Computed values

Crystal & Symmetry & Method & Atomic volume [Å³/atom] \\
\hline
ScMn12 & I-4m2 & r²SCAN & 15.4 \\
CdPuO$_{4}$ & Cmmm & r²SCAN & 14.0 \\